Pt$_{2}$YB (#180), (11-20) face | DFT (r2SCAN) | work function: 3.97 eV
Mn2FeTaO6 (R3) | hybrid DFT (HSE06) | volume: 11.1 Å^3/atom